Computed values

ZnO(0001) (wurtzite, hydroxylated, 5.6 bridging OH/nm²), surface Zn atom (bonded to 4 O; 1.3 Å below the adsorbate-free surface's top heavy atom; one of 2 alike) beside the adsorbed product of the step O-H* + AlCl3 → O-AlCl2* + HCl, adsorbed at a surface density of 0.92 × 10¹⁴ per cm²
functional: r2SCAN ΔSCF on r2SCAN+rVV10 geometries
remark: its lab check passed, but had no case like this; the slab has an unscreened polarization field; the product may have lower forms
final-state (screening) contribution to the Zn 2p3/2 binding energy shift from the substrate line: 0.22 eV